[rev-vdW-DF2] Si(100)-(2×1), with one H on each dimer atom, band of the antisymmetric deformation of CH3 bonded to C (mixed with the scissor of CH2 bonded to C and N; antisymmetric deformation of CH3 bonded to N; 7 modes per cell) at the reacting site after the step Si-H* + Hf(NEtMe)4 → Si-Hf(NEtMe)3* + HNEtMe, 1.2 nm² cell (remark: not checked against measurements; the product may have lower forms): absolute IR intensity A per cell (E-field perpendicular to the surface) = 1.4 km/mol
[r2SCAN+rVV10] amorphous SiO2 with 4.1 OH per nm², band of the bend of OH bonded to Si (the lower in wavenumber of 2 such; one mode per cell) at the reacting site after the step O-SiHCl2* + H2O → O-SiHCl(OH)* + HCl (earlier: SiHCl3 binds at O-H and loses Cl as HCl), 1.5 nm² cell (remark: not checked against measurements; one small patch, and a learned potential made the glass; the product may have lower forms): absolute IR intensity A per cell (E-field perpendicular to the surface) = 39 km/mol